Computed values

| crystal | case | method | quadrupole coupling eQVzz/h of ⁴³Ca [MHz] | net spin on the atom (in its Voronoi cell) [electrons] |
|---|---|---|---|---|
| baddeleyite-type HfO2 | N replacing O adjacent to Ca replacing Hf (N_O–Ca_Hf), charge 0, spin 1/2, on the O site with 3 Hf at a mean 2.08 Å, about C1 symmetry, nucleus: Ca with 6 O at 2.18 to 2.38 Å and 1 N at 2.43 Å, part of the defect, 2.43 Å from the atom with the most spin | DD-PBE0 on HSE06 geometries | -3.89 | 0.026 |